compound	system	functional	remark	energy barrier [eV]	reverse barrier height measured from the adsorbed product state [eV]	largest energy rise from any state to any later state along the reaction coordinate, including product desorption [eV]
α-cristobalite SiO2(101) with 4.9 single silanols per nm²	reaction O-Zr(NEtMe)3* → O-ZrH(NEtMe)2* + MeN=CHMe (β-hydride elimination; following O-H* + Zr(NEtMe)4 → O-Zr(NEtMe)3* + HNEtMe; the grafted Zr is bonded to one O and one OH of the surface), 1.63 nm² cell	HSE06-D3(BJ)//r2SCAN+rVV10	not checked against measurements	1.67	0.33	2.35